Q: What does optB88-vdW//rev-vdW-DF2 give for CH3O on Ru(0001) precovered with C6H10 (2,3-dimethylbutadiene) at 1.3 per nm² (1.59 nm² cell, dmbd: 2,3-dimethylbutadiene) (remark: the same calculation in rev-vdW-DF2 missed its lab check on clean surfaces)?
A: The formation energy (against CH4(g), H2O(g) and H2(g)) is 0.43 eV.

Q: What does DD-PBE0 on HSE06 geometries give for the W_Zr defect in baddeleyite (zirconia) (charge 0, spin 1, about C1 symmetry, nucleus: Zr with 7 O at 2.06 to 2.26 Å, 3.45 Å from the atom with the most spin) (remark: not checked against measurements)?
A: The quadrupole coupling eQVzz/h of ⁹¹Zr is -22.5 MHz.